Calculated properties

Task: estimate the DFT-r2SCAN result for Ni4PtCu (Cmmm).
Answer: distance between nearest nickel atoms 2.44 Å and shortest Pt–Cu distance 2.54 Å

Q: What does r2SCAN+U give for CaMn(SO4)2 (P-3m1, No. 164)?
A: The shortest S–O distance is 1.46 Å, the shortest Mn–O distance is 2.15 Å and the shortest Ca–O distance is 2.49 Å.

Q: What does DFT-r2SCAN give for La3YCo2 (C2/m, No. 12)?
A: The shortest La–Co distance is 2.47 Å and the shortest Y–Co distance is 2.73 Å.

Q: What does DFT-r2SCAN give for Mg4AgZn (I422, No. 97)?
A: The shortest Ag–Zn distance is 2.66 Å and the shortest Mg–Ag distance is 2.84 Å.

Task: estimate the DFT-r2SCAN result for MgCrRh2 (P4/mmm).
Answer: shortest Cr–Rh distance 2.59 Å and shortest Mg–Rh distance 2.70 Å

Task: estimate the DFT-r2SCAN result for MgPd6Sb (P4/mmm, No. 123).
Answer: distance between nearest palladium atoms 2.77 Å, shortest Mg–Pd distance 2.79 Å and shortest Pd–Sb distance 2.79 Å

Task: estimate the DFT-r2SCAN result for zeta-Fe2C.
Answer: shortest Fe–C distance 1.92 Å

Q: What does DFT-r2SCAN give for Cu3PS4 (P-43m, No. 215)?
A: The shortest P–S distance is 2.10 Å and the shortest Cu–S distance is 2.28 Å.

Task: estimate the r2SCAN+rVV10 result for C12H13NO5 (P21).
Answer: shortest H–O distance 0.99 Å, shortest C–H distance 1.08 Å, shortest C–O distance 1.21 Å, shortest C–N distance 1.34 Å and distance between nearest carbon atoms 1.39 Å

Q: What does r2SCAN+rVV10 give for EuBiSb (Cmcm, No. 63)?
A: The distance between nearest antimony atoms is 3.02 Å, the distance between nearest bismuth atoms is 3.24 Å and the shortest Eu–Sb distance is 3.31 Å.

Q: What does r2SCAN+U+rVV10 give for AgFe2I6Cl2 (P-3, No. 147)?
A: The shortest Fe–Cl distance is 2.15 Å, the shortest Fe–I distance is 2.58 Å and the shortest Ag–I distance is 2.93 Å.

Task: estimate the DFT-r2SCAN result for LaMgRh (Pnma, No. 62).
Answer: shortest Mg–Rh distance 2.78 Å and shortest La–Rh distance 2.98 Å

Q: What does r2SCAN+rVV10 give for Ba4Pd (P2/m, No. 10)?
A: The shortest Ba–Pd distance is 3.11 Å.

Task: estimate the DFT-r2SCAN result for MoMnGaN (P-3m1, No. 164).
Answer: shortest Mn–N distance 2.01 Å, shortest Mo–N distance 2.16 Å and shortest Mn–Ga distance 2.69 Å

Task: estimate the DFT-r2SCAN result for La2Mg3 (P4/mmm, No. 123).
Answer: distance between nearest magnesium atoms 3.21 Å and shortest La–Mg distance 3.41 Å

Task: estimate the r2SCAN+rVV10 result for C6H8N2O2S2 (P21/c).
Answer: shortest C–H distance 1.09 Å, shortest C–N distance 1.29 Å, distance between nearest carbon atoms 1.36 Å, shortest O–S distance 1.44 Å and shortest C–S distance 1.72 Å

Q: What does DFT-r2SCAN give for Ba2Sn3Sb (Fmmm, No. 69)?
A: The distance between nearest tin atoms is 2.90 Å, the shortest Sn–Sb distance is 2.98 Å, the shortest Ba–Sn distance is 3.80 Å and the shortest Ba–Sb distance is 3.81 Å.

Q: What does DFT-r2SCAN give for Cs2NaPbF6 (Fm-3m, No. 225)?
A: The shortest Pb–F distance is 2.25 Å, the shortest Na–F distance is 2.31 Å and the shortest Cs–F distance is 3.22 Å.

Task: estimate the r2SCAN+U result for Li2NpSnBr8 (P-1, No. 2).
Answer: shortest Li–Br distance 2.50 Å, shortest Np–Br distance 2.74 Å and shortest Sn–Br distance 2.93 Å

Q: What does r2SCAN+U give for CuMgP2O7 (P21/c, No. 14)?
A: The shortest P–O distance is 1.50 Å, the shortest Cu–O distance is 1.93 Å and the shortest Mg–O distance is 2.03 Å.

Q: What does DFT-r2SCAN give for Hf6FePt2 (Amm2, No. 38)?
A: The shortest Hf–Fe distance is 2.49 Å and the shortest Hf–Pt distance is 2.76 Å.

Q: What does DFT-r2SCAN give for Ba5Pu2O12 (P-1, No. 2)?
A: The shortest Pu–O distance is 1.97 Å and the shortest Ba–O distance is 2.52 Å.

Q: What does r2SCAN+U give for Li2VWO6 (P1, No. 1)?
A: The shortest V–O distance is 1.69 Å, the shortest W–O distance is 1.78 Å and the shortest Li–O distance is 1.94 Å.

Task: estimate the DFT-r2SCAN result for zvyagintsevite (Pd3Pb).
Answer: shortest Pd–Pb distance 2.88 Å and distance between nearest palladium atoms 2.88 Å